* C6N4 [P21/c]: HSE06+D3 unit cell dimension a 6.991 Å, unit cell dimension c 9.621 Å, ρ 1.336 g/cm^3, nearest-neighbor distance averaged over all atoms 1.194 Å, β angle of the conventional unit cell 129.6 degrees, minimum nearest-neighbour distance for C 1.152 Å
* tetragonal InRhCo2C [P4/mmm]: PBEsol theoretical energy band gap 0.0 eV